The etch step (*N)2(*NH)SiCl + H2O(g) → (*N)2SiCl(OH)···*NH2 (H2O adding across the Si-N back bond (to *NH)) on (0001)-oriented β-Si3N4 covered by NH2 and NH species at respective areal densities of 6.0 and 6.0 per nm² (1.50 nm² cell) was studied in r2SCAN+rVV10 (remark: charges from the smooth valence density), where its sum of the Bader charges of the atoms from the gas phase at the TS equals -0.19 e.
Within r2SCAN+rVV10, the etch step (*O)2SiF2 + PF3(g) → (*O)SiF3 + *OPF2 (PF3 breaking the Si-O back bond; once the site has reacted with 1 HF) on OH-terminated amorphous SiO2 (4.1 OH nm⁻²) (at the Si that starts bonded to F at 1.57, F at 1.58, O at 1.60 and O at 1.61 Å, whose 1.61 Å bond breaks, 1.45 nm² cell) (remark: one patch of a glass that a learned potential made; one site of one small amorphous model; the surface is metastable, as it has a lower form; charges from the smooth valence density) is found to have a sum of the Bader charges of the atoms from the gas phase at the TS of -0.13 e and a Bader charge summed over all atoms from the incoming gas in the adsorbed-product configuration of -0.09 e.